Computed values

IrSn2 (space group Fm-3m), neutral Sn vacancy, Sn-rich
functional: r²SCAN
energy of formation with atoms fixed at their unrelaxed positions: 2.27 eV
Δμ$_{tot}$: 0.0 μ_B